{"compound": "Ag2ZnSnTe3S", "space_group": "Cm", "system": "electrons", "method": "HSE06 with spin–orbit coupling", "(S²σ/τ)_max at T = 300 K subject to abs(S) ≥ 100 μV/K [×10¹⁰ W/(m K² s)]": 1.6, "(S²σ/τ)_max at T = 600 K subject to abs(S) ≥ 100 μV/K [×10¹⁰ W/(m K² s)]": 11}